One Ne atom in amorphous-phase HfSiO4 (at the bottleneck of one simulation cell, within a ring of 3 Hf, 2 Si and 5 O, centered 2.01 Å from the nearest atom of the unperturbed glass, shortest contact Ne···O 2.39 Å) was studied in r2SCAN+rVV10 (remark: a learned potential made the glass), where its hop distance over the barrier equals 5.4 Å, its net displacement of the most displaced host atom in the barrier-crossing event equals 0.2 Å, its migration energy Em for that individual jump from its shallower side, computed with coarser settings equals 0.59 eV and its ETS − E(deeper site) for that single hop at coarser settings equals 0.85 eV. Within r2SCAN+rVV10, one H2 molecule in low-density a-SiO2 (one amorphous cell, at its Si9O9 ring bottleneck, nearest atom 2.68 Å from the center in the gas-free matrix, minimum penetrant–matrix distance H–O 2.52 Å) (remark: the glass is a bond-switching model; one of the path's saddles is unconfirmed, so the barrier may be too low) is found to have a hop distance over the barrier of 3.9 Å, a net displacement of the most displaced host atom in the barrier-crossing event of 0.0 Å, a migration energy Em for that individual jump from its shallower side, computed with coarser settings of 0.07 eV and an ETS − E(deeper site) for that single hop at coarser settings of 0.08 eV. Within r2SCAN+rVV10, one Ne atom in amorphous organosilicate dielectric (SiCOH) averaging 0.67 methyl groups per silicon atom (simulated as Si27C18O45H54) (bottleneck site of one supercell, within a ring formed by 13 Si and 13 O atoms, centred 1.42 Å from the closest atom of the undistorted network, shortest contact Ne···H = 2.31 Å) (remark: the glass is a bond-switching model) is found to have a hop distance over the barrier of 5.4 Å, a net displacement of the most displaced host atom in the barrier-crossing event of 1.2 Å, a migration energy Em for that individual jump from its shallower side, computed with coarser settings of 0.10 eV and an ETS − E(deeper site) for that single hop at coarser settings of 0.25 eV. Within r2SCAN+rVV10, one Ne atom in amorphous-phase Si2N2O (at the bottleneck of one cell, ring of 5 Si, 4 N and 1 O atoms, centered 2.07 Å from the nearest atom of the unperturbed glass, shortest contact Ne–N 2.31 Å) (remark: a learned potential made the glass) is found to have a hop distance over the barrier of 5.2 Å, a net displacement of the most displaced host atom in the barrier-crossing event of 0.3 Å, a migration energy Em for that individual jump from its shallower side, computed with coarser settings of 0.81 eV and an ETS − E(deeper site) for that single hop at coarser settings of 1.49 eV. Within r2SCAN+rVV10, one Kr atom in hydrogenated amorphous silicon carbide (SiC:H) with 42% H (modelled as Si40C44H60) (at one cell's bottleneck, centred 1.53 Å from the nearest atom of the undisturbed glass, closest contact Kr to H 2.46 Å) (remark: the glass is a bond-switching model) is found to have a hop distance over the barrier of 7.2 Å, a net displacement of the most displaced host atom in the barrier-crossing event of 1.8 Å, a migration energy Em for that individual jump from its shallower side, computed with coarser settings of 1.55 eV and an ETS − E(deeper site) for that single hop at coarser settings of 1.74 eV. Within r2SCAN+rVV10, one CH4 molecule in amorphous Si4O5N2 (at one cell's bottleneck, in a ring of 6 Si, 1 N and 5 O atoms, centred 1.97 Å from the nearest atom of the undisturbed glass, closest contact H to N 2.04 Å) (remark: a learned potential made the glass) is found to have a hop distance over the barrier of 7.5 Å, a net displacement of the most displaced host atom in the barrier-crossing event of 0.2 Å, a migration energy Em for that individual jump from its shallower side, computed with coarser settings of 2.60 eV and an ETS − E(deeper site) for that single hop at coarser settings of 3.13 eV. Within r2SCAN+rVV10, one CH4 molecule in amorphous Si:H at 10 at.% H concentration (cell composition H12Si108) (passing through one cell's bottleneck, a ring of 11 Si, centre 2.05 Å from the closest atom of the undisturbed matrix, closest approach of H to Si 1.78 Å) (remark: a learned potential made the glass; bonds of the glass change; a lower path may be missing) is found to have a hop distance over the barrier of 1.8 Å, a net displacement of the most displaced host atom in the barrier-crossing event of 1.5 Å, a migration energy Em for that individual jump from its shallower side, computed with coarser settings of 0.27 eV and an ETS − E(deeper site) for that single hop at coarser settings of 1.75 eV. One H2 molecule in Si46N32C26H28 model of a-SiCN:H at 21 at% H (at the bottleneck of a single glass model, ring made of 6 Si, 3 C and 3 N, centered 1.46 Å from the nearest atom of the undeformed glass, closest gas–glass pair H–H at 1.81 Å) was studied in r2SCAN+rVV10 (remark: the glass is a bond-switching model; for the intact gas, which may also react with the glass), where its hop distance over the barrier equals 2.7 Å, its net displacement of the most displaced host atom in the barrier-crossing event equals 0.4 Å, its migration energy Em for that individual jump from its shallower side, computed with coarser settings equals 0.66 eV and its ETS − E(deeper site) for that single hop at coarser settings equals 0.67 eV. One H2 molecule in BPSG with an atomic ratio B:P:Si = 3:2:14 (modeled as Si28B6P4O75) (at the bottleneck window of one cell, a ring made up of 5 Si, 1 B, 1 P and 7 O, centered 2.1 Å from the nearest atom of the guest-free glass, shortest contact r(H···O) = 2.38 Å) was studied in r2SCAN+rVV10 (remark: the glass is a bond-switching model), where its hop distance over the barrier equals 5.0 Å, its net displacement of the most displaced host atom in the barrier-crossing event equals 0.2 Å, its migration energy Em for that individual jump from its shallower side, computed with coarser settings equals 0.26 eV and its ETS − E(deeper site) for that single hop at coarser settings equals 0.35 eV. Within r2SCAN+rVV10, one He atom in amorphous-phase Zr2Al2O7 (at the bottleneck of one simulation cell, within a ring of 3 Al, 1 Zr and 4 O, centered 1.66 Å from the nearest atom of the unperturbed glass, shortest contact He···O 1.97 Å) (remark: a learned potential made the glass) is found to have a hop distance over the barrier of 4.3 Å, a net displacement of the most displaced host atom in the barrier-crossing event of 0.2 Å, a migration energy Em for that individual jump from its shallower side, computed with coarser settings of 0.82 eV and an ETS − E(deeper site) for that single hop at coarser settings of 0.95 eV. Within r2SCAN+rVV10, one Xe atom in organosilicate glass (SiCOH) with one methyl group to each Si (modelled as Si22C22O33H66) (at one cell's bottleneck, centred 0.87 Å from the nearest atom of the undisturbed glass, closest contact Xe to H 2.90 Å) (remark: the glass is a bond-switching model; a lower path may be missing) is found to have a hop distance over the barrier of 5.1 Å, a net displacement of the most displaced host atom in the barrier-crossing event of 3.8 Å, a migration energy Em for that individual jump from its shallower side, computed with coarser settings of 0.22 eV and an ETS − E(deeper site) for that single hop at coarser settings of 0.57 eV. Within r2SCAN+rVV10, one Ne atom in Si28B24N54C8H10 model of amorphous SiBCN with 8 at.% hydrogen (at the bottleneck of one simulation cell, within a ring of 4 Si, 3 B and 7 N, centered 1.85 Å from the nearest atom of the unperturbed glass, shortest contact Ne···N 2.25 Å) (remark: the glass is a bond-switching model) is found to have a hop distance over the barrier of 6.1 Å, a net displacement of the most displaced host atom in the barrier-crossing event of 0.3 Å, a migration energy Em for that individual jump from its shallower side, computed with coarser settings of 1.27 eV and an ETS − E(deeper site) for that single hop at coarser settings of 1.37 eV. One Xe atom in a-SiO2 with OH:Si = 1:6 (Si36O75H6 cell) (one amorphous cell, at its Si10O10 ring bottleneck, nearest atom 2.01 Å from the center in the gas-free matrix, minimum penetrant–matrix distance Xe–O 2.88 Å) was studied in r2SCAN+rVV10 (remark: the glass is a bond-switching model), where its hop distance over the barrier equals 8.4 Å, its net displacement of the most displaced host atom in the barrier-crossing event equals 2.4 Å, its migration energy Em for that individual jump from its shallower side, computed with coarser settings equals 1.89 eV and its ETS − E(deeper site) for that single hop at coarser settings equals 1.90 eV. One CO2 molecule in organosilicate glass (SiCOH) with 25% of the bridging O atoms replaced by CH2 (Si32C16O48H32 supercell) (bottleneck in one amorphous cell, ringed by 9 Si, 1 C and 8 O atoms, centred 2.24 Å from the closest atom of the unperturbed matrix, shortest contact d(O–H) = 2.08 Å) was studied in r2SCAN+rVV10 (remark: the glass is a bond-switching model; a lower path may be missing), where its hop distance over the barrier equals 2.0 Å, its net displacement of the most displaced host atom in the barrier-crossing event equals 1.5 Å, its migration energy Em for that individual jump from its shallower side, computed with coarser settings equals 0.28 eV and its ETS − E(deeper site) for that single hop at coarser settings equals 0.75 eV. One NH3 molecule in trigonally bonded (sp²) a-BN (one amorphous cell, at its B8N8 ring bottleneck, nearest atom 2.24 Å from the center in the gas-free matrix, minimum penetrant–matrix distance H–N 2.07 Å) was studied in r2SCAN+rVV10 (remark: the glass is a bond-switching model; for the intact gas, which may also react with the glass; a lower path may be missing), where its hop distance over the barrier equals 2.8 Å, its net displacement of the most displaced host atom in the barrier-crossing event equals 0.4 Å, its migration energy Em for that individual jump from its shallower side, computed with coarser settings equals 0.73 eV and its ETS − E(deeper site) for that single hop at coarser settings equals 1.42 eV. One He atom in amorphous-phase AlN (in a ring of 4 Al and 4 N atoms at the bottleneck of a single cell, with a closest contact of 1.82 Å (He–Al), centered 1.69 Å from the nearest atom in the unperturbed amorphous structure) was studied in r2SCAN+rVV10 (remark: a learned potential made the glass), where its hop distance over the barrier equals 4.6 Å, its net displacement of the most displaced host atom in the barrier-crossing event equals 0.3 Å, its migration energy Em for that individual jump from its shallower side, computed with coarser settings equals 0.78 eV and its ETS − E(deeper site) for that single hop at coarser settings equals 1.21 eV. One Ar atom in amorphous-phase TiO2 (one amorphous cell, at its Ti5O5 ring bottleneck, nearest atom 1.36 Å from the center in the gas-free matrix, minimum penetrant–matrix distance Ar–O 2.40 Å) was studied in r2SCAN+rVV10 (remark: a learned potential made the glass), where its hop distance over the barrier equals 2.7 Å, its net displacement of the most displaced host atom in the barrier-crossing event equals 1.3 Å, its migration energy Em for that individual jump from its shallower side, computed with coarser settings equals 0.45 eV and its ETS − E(deeper site) for that single hop at coarser settings equals 1.16 eV. Within r2SCAN+rVV10, one He atom in amorphous Nb2O5 (at one cell's bottleneck, in a ring of 6 Nb and 6 O atoms, centred 2.08 Å from the nearest atom of the undisturbed glass, closest contact He to O 2.35 Å) (remark: a learned potential made the glass) is found to have a hop distance over the barrier of 4.2 Å, a net displacement of the most displaced host atom in the barrier-crossing event of 0.2 Å, a migration energy Em for that individual jump from its shallower side, computed with coarser settings of 0.11 eV and an ETS − E(deeper site) for that single hop at coarser settings of 0.19 eV. Within r2SCAN+rVV10, one Ar atom in a-SiOC (9 at.% C, H-free, Si42C10O64 supercell) (one amorphous cell, at its Si9O9 ring bottleneck, nearest atom 2.46 Å from the center in the gas-free matrix, minimum penetrant–matrix distance Ar–O 2.61 Å) (remark: the glass is a bond-switching model) is found to have a hop distance over the barrier of 5.3 Å, a net displacement of the most displaced host atom in the barrier-crossing event of 0.0 Å, a migration energy Em for that individual jump from its shallower side, computed with coarser settings of 0.64 eV and an ETS − E(deeper site) for that single hop at coarser settings of 0.76 eV. Within r2SCAN+rVV10, one H2O molecule in Si40O70 model of amorphous SiOₓ with x = 1.75 (one amorphous cell, at its Si8O7 ring bottleneck, nearest atom 2.43 Å from the center in the gas-free matrix, minimum penetrant–matrix distance H–O 1.85 Å) (remark: the glass is a bond-switching model) is found to have a hop distance over the barrier of 3.5 Å, a net displacement of the most displaced host atom in the barrier-crossing event of 0.1 Å, a migration energy Em for that individual jump from its shallower side, computed with coarser settings of 0.34 eV and an ETS − E(deeper site) for that single hop at coarser settings of 0.36 eV. One He atom in Si40O40N18C10H14 model of amorphous SiOCN with 11 at.% hydrogen (at the limiting constriction of one cell, ringed by 9 Si, 6 N and 3 O atoms, centre 1.66 Å from the nearest atom of the unperturbed matrix, nearest contact He–H at 1.85 Å) was studied in r2SCAN+rVV10 (remark: the glass is a bond-switching model), where its hop distance over the barrier equals 5.5 Å, its net displacement of the most displaced host atom in the barrier-crossing event equals 0.0 Å, its migration energy Em for that individual jump from its shallower side, computed with coarser settings equals 0.23 eV and its ETS − E(deeper site) for that single hop at coarser settings equals 0.26 eV. One N2 molecule in phosphosilicate glass with one P to eight Si (modelled as Si32P4O74) (at one cell's bottleneck, in a ring of 8 Si, 2 P and 10 O atoms, centred 2.22 Å from the nearest atom of the undisturbed glass, closest contact N to O 2.73 Å) was studied in r2SCAN+rVV10 (remark: the glass is a bond-switching model), where its hop distance over the barrier equals 5.7 Å, its net displacement of the most displaced host atom in the barrier-crossing event equals 0.3 Å, its migration energy Em for that individual jump from its shallower side, computed with coarser settings equals 0.68 eV and its ETS − E(deeper site) for that single hop at coarser settings equals 1.01 eV. Within r2SCAN+rVV10, one H2 molecule in amorphous-phase Al2SiO5 (at the bottleneck of one simulation cell, within a ring of 3 Al, 3 Si and 6 O, centered 1.82 Å from the nearest atom of the unperturbed glass, shortest contact H···O 2.24 Å) (remark: a learned potential made the glass; bonds of the glass change) is found to have a hop distance over the barrier of 5.9 Å, a net displacement of the most displaced host atom in the barrier-crossing event of 0.3 Å, a migration energy Em for that individual jump from its shallower side, computed with coarser settings of 0.90 eV and an ETS − E(deeper site) for that single hop at coarser settings of 1.27 eV. One He atom in amorphous C96H54 (a-C:H, [H] = 36 at.%) (at the bottleneck of one simulation cell, centered 1.68 Å from the nearest atom of the unperturbed glass, shortest guest–host contact He···H 1.77 Å) was studied in r2SCAN+rVV10 (remark: the glass is a bond-switching model), where its hop distance over the barrier equals 3.5 Å, its net displacement of the most displaced host atom in the barrier-crossing event equals 0.4 Å, its migration energy Em for that individual jump from its shallower side, computed with coarser settings equals 0.17 eV and its ETS − E(deeper site) for that single hop at coarser settings equals 0.46 eV. One triplet O2 molecule in organosilicate glass (SiCOH) with CH3/Si = 1/3 (Si30C10O55H30 model) (at the bottleneck of one simulation cell, centered 1.83 Å from the nearest atom of the unperturbed glass, shortest guest–host contact O···H 2.46 Å) was studied in r2SCAN+rVV10 (remark: the glass is a bond-switching model; the search can miss sites where the gas takes an electron or reacts), where its hop distance over the barrier equals 5.9 Å, its net displacement of the most displaced host atom in the barrier-crossing event equals 0.1 Å, its migration energy Em for that individual jump from its shallower side, computed with coarser settings equals 0.22 eV and its ETS − E(deeper site) for that single hop at coarser settings equals 0.22 eV. One Kr atom in amorphous-phase HfO2 (in a ring of 5 Hf and 5 O atoms at the bottleneck of a single cell, with a closest contact of 2.53 Å (Kr–Hf), centered 0.69 Å from the nearest atom in the unperturbed amorphous structure) was studied in r2SCAN+rVV10 (remark: a learned potential made the glass; bonds of the glass change; a lower path may be missing), where its hop distance over the barrier equals 1.5 Å, its net displacement of the most displaced host atom in the barrier-crossing event equals 1.9 Å, its migration energy Em for that individual jump from its shallower side, computed with coarser settings equals 0.69 eV and its ETS − E(deeper site) for that single hop at coarser settings equals 2.88 eV. Within r2SCAN+rVV10, one He atom in amorphous-phase Al2O3 (in a ring of 5 Al and 5 O atoms at the bottleneck of a single cell, with a closest contact of 1.74 Å (He–Al), centered 1.58 Å from the nearest atom in the unperturbed amorphous structure) (remark: a learned potential made the glass; bonds of the glass change) is found to have a hop distance over the barrier of 6.3 Å, a net displacement of the most displaced host atom in the barrier-crossing event of 0.1 Å, a migration energy Em for that individual jump from its shallower side, computed with coarser settings of 1.44 eV and an ETS − E(deeper site) for that single hop at coarser settings of 1.59 eV. One Ar atom in amorphous-phase ZrO2 (one amorphous cell, at its Zr5O5 ring bottleneck, nearest atom 0.95 Å from the center in the gas-free matrix, minimum penetrant–matrix distance Ar–O 2.41 Å) was studied in r2SCAN+rVV10 (remark: a learned potential made the glass; bonds of the glass change; a lower path may be missing), where its hop distance over the barrier equals 3.8 Å, its net displacement of the most displaced host atom in the barrier-crossing event equals 1.1 Å, its migration energy Em for that individual jump from its shallower side, computed with coarser settings equals 0.77 eV and its ETS − E(deeper site) for that single hop at coarser settings equals 0.92 eV. Within r2SCAN+rVV10, one N2 molecule in fluorosilicate glass (SiOF) with 7% F (modelled as Si36F8O68) (at one cell's bottleneck, in a ring of 11 Si and 11 O atoms, centred 2.09 Å from the nearest atom of the undisturbed glass, closest contact N to O 2.66 Å) (remark: the glass is a bond-switching model) is found to have a hop distance over the barrier of 8.8 Å, a net displacement of the most displaced host atom in the barrier-crossing event of 0.3 Å, a migration energy Em for that individual jump from its shallower side, computed with coarser settings of 0.70 eV and an ETS − E(deeper site) for that single hop at coarser settings of 0.83 eV. One NH3 molecule in Si36N22C28H54 model of a-SiCN:H at 39 at% H (bottleneck of one cell, d(center–nearest atom) = 1.84 Å in the unperturbed host, guest–host d_min = 1.97 Å for H···H) was studied in r2SCAN+rVV10 (remark: the glass is a bond-switching model), where its hop distance over the barrier equals 5.5 Å, its net displacement of the most displaced host atom in the barrier-crossing event equals 0.2 Å, its migration energy Em for that individual jump from its shallower side, computed with coarser settings equals 0.34 eV and its ETS − E(deeper site) for that single hop at coarser settings equals 0.43 eV.